Compound  Symmetry  Case  observed  Functional  Remark  γ_surf [J m-2]
CrMnB8  C2/m  (100) surface, 10.8 Å film  -  DFT-PBEsol  doubtful: it includes the strain energy of another functional's geometry  4.13
hcp Hf  P63/mmc  (0001) surface, 12.6 Å film  -  DFT-PBEsol  doubtful: it includes the strain energy of another functional's geometry  1.87
(110) Fe2CoNi surface  Pmmm  4.1 Å film  -  PET-OMat-S (machine-learned potential)  -  2.05
(0001) corundum-type indium oxide surface  R-3c  14.6 Å film  -  PBEsol+D3(BJ)  doubtful: it includes the strain energy of another functional's geometry  1.54
(010) CoNiB2 surface  Amm2  7.2 Å film  -  DFT-PBE  doubtful: it includes the strain energy of another functional's geometry  2.85
rock-salt ScN  Fm-3m  (001) surface, 11.2 Å film  -  DFT-PBEsol  -  1.35
rock-salt ZrN  Fm-3m  (110) surface, 9.7 Å film  -  WC  doubtful: it includes the strain energy of another functional's geometry  2.82
(100) FeB-type hafnium monosilicide surface  -  13.7 Å film  -  PET-OMat-S (machine-learned potential)  -  2.29
(11-20) ferroelectric lithium tantalate surface  R3c  5.2 Å film  -  MACE-MPA-0 (machine-learned potential)  -  0.95
(110) zincblende hafnium carbide surface  -  3.6 Å film  HfC (phase not stated): mean surface energy 1.825 J/m² (1773 K, multiphase equilibrium)  DFT-PBE  -  1.91
(001) α-zirconium monosilicide surface  Pnma  10.6 Å film  -  MACE-MPA-0 (machine-learned potential)  -  2.21
(010) SnGe4Se2Te3 surface  Cm  8.2 Å film  -  DFT-PBE  doubtful: it includes the strain energy of another functional's geometry  0.16
(11-20) K5Cl4Br surface  R-3m  9.1 Å film  -  DFT-PBE  -  0.24
(11-20) PbSnSeTe surface  R3m  6.6 Å film  -  DFT-PBEsol  -  0.45
(001) protactinium dicarbide surface  I4/mmm  9.1 Å film  -  MACE-MPA-0 (machine-learned potential)  -  1.87
(001) Ti3Te4 surface  C2/m  12.4 Å film  -  PET-OMat-S (machine-learned potential)  -  0.85
(11-20) copper indium telluride surface  P3m1  8.8 Å film  -  RPBE  doubtful: it includes the strain energy of another functional's geometry  0.12
(10-10) Cu2InAlO4 surface  P-3m1  13.3 Å film  -  r²SCAN+D3(BJ)-ATM  doubtful: it includes the strain energy of another functional's geometry  0.67
(11-20) ZrTaNb2N4 surface  P3m1  4.5 Å film  -  DFT-PBEsol  -  2.75
(110) AgCdIn surface  Fmmm  4.7 Å film  -  SevenNet-l3i5 (machine-learned potential)  -  0.41
(001) yttrium niobate surface  P2/c  7.9 Å film  -  DFT-PBEsol  -  0.99
(110) zincblende indium bismuthide surface  -  19.4 Å film  -  DFT (r2SCAN)  doubtful: it includes the strain energy of another functional's geometry  0.32
(11-20) HgCd2S2Se surface  P3m1  8.5 Å film  -  DFT-PBE  -  0.24
(11-20) NaSnN surface  P6_3mc  10.0 Å film  -  DFT (r2SCAN)  doubtful: it includes the strain energy of another functional's geometry  0.88